[r2SCAN+rVV10] clean Cu(111), reaction Ru(tmm)(CO)3 → Ru(tmm)(CO)2* + CO* (Ru(tmm)(CO)3 = tricarbonyl(trimethylenemethane)ruthenium) at a full inhibitor layer of 2,2,6,6-tetramethyl-3,5-heptanedione (enol) (bound by Hthd → C11H19O2* + ½ H2; 1.3 per nm²), less one molecule per cell,, supercell area of 1.48 nm² (remark: an unconfirmed saddle; the inhibitors move aside, over an unknown barrier): net Bader charge of the reacting Cu atom at the TS = 0.13 e, net Bader charge of the reacting Ru atom at the TS = 0.61 e, net Bader charge of the reacting C atom at the TS = 0.75 e